CdZn₃Sb₈ (#4), temperature: 600, bands: hse06, doping: 19 by Boltzmann transport with scattering in proportion to the density of states (r2SCAN's bands fitted to HSE06's, with spin-orbit coupling) => Seebeck coefficient α at 600 K for 10¹⁹ cm⁻³ electron doping with relaxation time τ ∝ 1/DOS -442 μV/K, S (p = 10¹⁹ cm⁻³, T = 600 K, 1/τ ∝ DOS) 246 μV/K
CaPb4Se5 (I4/m), temperature: 600, bands: hse06, doping: 19 by Boltzmann transport with scattering in proportion to the density of states (r2SCAN's bands fitted to HSE06's, with spin-orbit coupling) => Seebeck coefficient α at 600 K for 10¹⁹ cm⁻³ electron doping with relaxation time τ ∝ 1/DOS -283 μV/K, S (p = 10¹⁹ cm⁻³, T = 600 K, 1/τ ∝ DOS) 379 μV/K
CdAlSbTe (#160), temperature: 600, bands: hse06, doping: 19 by Boltzmann transport with scattering in proportion to the density of states (r2SCAN's bands fitted to HSE06's, with spin-orbit coupling) => Seebeck coefficient α at 600 K for 10¹⁹ cm⁻³ electron doping with relaxation time τ ∝ 1/DOS -72 μV/K, S (p = 10¹⁹ cm⁻³, T = 600 K, 1/τ ∝ DOS) 202 μV/K
ZnPbP₈ (#129), temperature: 600, doping: 19 by scattering in proportion to the density of states in r2SCAN with spin-orbit coupling => Seebeck coefficient α at 600 K for 10¹⁹ cm⁻³ electron doping with relaxation time τ ∝ 1/DOS -119 μV/K, S (p = 10¹⁹ cm⁻³, T = 600 K, 1/τ ∝ DOS) -174 μV/K
SrNiO₃ (strontium nickelate) (#155), temperature: 600, bands: hse06, doping: 19 by Boltzmann transport with scattering in proportion to the density of states (r2SCAN's bands fitted to HSE06's, with spin-orbit coupling) => Seebeck coefficient α at 600 K for 10¹⁹ cm⁻³ electron doping with relaxation time τ ∝ 1/DOS -511 μV/K, S (p = 10¹⁹ cm⁻³, T = 600 K, 1/τ ∝ DOS) 572 μV/K
Hg₂W₃MoSe₆S₂ (#164), temperature: 600, bands: hse06, doping: 19 by Boltzmann transport with scattering in proportion to the density of states (r2SCAN's bands fitted to HSE06's, with spin-orbit coupling) => Seebeck coefficient α at 600 K for 10¹⁹ cm⁻³ electron doping with relaxation time τ ∝ 1/DOS -418 μV/K, S (p = 10¹⁹ cm⁻³, T = 600 K, 1/τ ∝ DOS) 339 μV/K
Cs₄Zn₆Ga₄SnBi₁₂ (#217), temperature: 600, bands: hse06, doping: 19 by Boltzmann transport with scattering in proportion to the density of states (r2SCAN's bands fitted to HSE06's, with spin-orbit coupling) => Seebeck coefficient α at 600 K for 10¹⁹ cm⁻³ electron doping with relaxation time τ ∝ 1/DOS -172 μV/K, S (p = 10¹⁹ cm⁻³, T = 600 K, 1/τ ∝ DOS) 233 μV/K
rock-salt LaN (Fm-3m), temperature: 600, bands: hse06, doping: 19 by Boltzmann transport with scattering in proportion to the density of states (r2SCAN's bands fitted to HSE06's, with spin-orbit coupling) => Seebeck coefficient α at 600 K for 10¹⁹ cm⁻³ electron doping with relaxation time τ ∝ 1/DOS -291 μV/K, S (p = 10¹⁹ cm⁻³, T = 600 K, 1/τ ∝ DOS) 378 μV/K
Se₃S (#152), temperature: 600, bands: hse06, doping: 19 by Boltzmann transport with scattering in proportion to the density of states (r2SCAN's bands fitted to HSE06's, with spin-orbit coupling) => Seebeck coefficient α at 600 K for 10¹⁹ cm⁻³ electron doping with relaxation time τ ∝ 1/DOS -268 μV/K, S (p = 10¹⁹ cm⁻³, T = 600 K, 1/τ ∝ DOS) 440 μV/K
ZnSb₂ (#92), temperature: 600, bands: hse06, doping: 19 by Boltzmann transport with scattering in proportion to the density of states (r2SCAN's bands fitted to HSE06's, with spin-orbit coupling) => Seebeck coefficient α at 600 K for 10¹⁹ cm⁻³ electron doping with relaxation time τ ∝ 1/DOS -374 μV/K, S (p = 10¹⁹ cm⁻³, T = 600 K, 1/τ ∝ DOS) 281 μV/K
PbSn₂GeTe₄ (#8), temperature: 600, bands: hse06, doping: 19 by Boltzmann transport with scattering in proportion to the density of states (r2SCAN's bands fitted to HSE06's, with spin-orbit coupling) => Seebeck coefficient α at 600 K for 10¹⁹ cm⁻³ electron doping with relaxation time τ ∝ 1/DOS -216 μV/K, S (p = 10¹⁹ cm⁻³, T = 600 K, 1/τ ∝ DOS) 255 μV/K
TlRh₅S₈ (#2), temperature: 600, bands: hse06, doping: 19 by Boltzmann transport with scattering in proportion to the density of states (r2SCAN's bands fitted to HSE06's, with spin-orbit coupling) => Seebeck coefficient α at 600 K for 10¹⁹ cm⁻³ electron doping with relaxation time τ ∝ 1/DOS -342 μV/K, S (p = 10¹⁹ cm⁻³, T = 600 K, 1/τ ∝ DOS) 406 μV/K